Computed values

Crystal & Symmetry & System & Functional & net magnetization [μ_B/atom] & experiment \\
\hline
Ca₂CrO₄ (calcium chromium oxide) & #139 & - & WC & 0.28 & - \\
Nb₂VPt intermetallic & #131 & in the ferromagnetic phase & optB86b-vdW & 0.08 & - \\
CsNiF₃ (cesium nickel fluoride) & #221 & - & PBEsol+U & 0.00 & CsNiF3 (phase not stated): saturation moment per atom = 0.12 μB (4.2 K, not the form ordering near 2.7 K) \\
Mn₃STe₂ & #156 & - & DFT (PBEsol) & 2.42 & - \\